DFT results

When the reaction O-H* + Hf(NMe2)4 → O-Hf(NMe2)3* + HNMe2 (Hf(NMe2)4 = tetrakis(dimethylamido)hafnium) at a full inhibitor layer of 2,2,6,6-tetramethyl-3,5-heptanedione (enol) (bound by Hthd + OH* → C11H19O2* + H2O; 1.4 per nm²) on amorphous SiO2 with 4.1 OH per 100 Å² of surface (1.45 nm² cell) is calculated with r²SCAN+rVV10 (remark: not checked against measurements; one patch of a glass that a learned potential made; the reference layer relaxed to a lower form; the slab has a lower form), the ΔE, separated reactants → adsorbed products is -0.60 eV and the E(separated products) − E(separated reactants) is -0.61 eV.